{"compound": "loss of one Br atom from adsorbed MoBr4 to the Mo(110) surface, leaving MoBr3* and Br*, at a nitrogen precoverage of 8.0 atoms per nm²", "system": "1.12 nm² cell", "method": "RPBE//rev-vdW-DF2", "remark": "the saddle has no imaginary mode on a rigid slab; the layer rearranges into a higher form than its reference, and a lower one may exist", "apparent activation barrier, referenced to the gas-phase reactant [eV]": -0.49}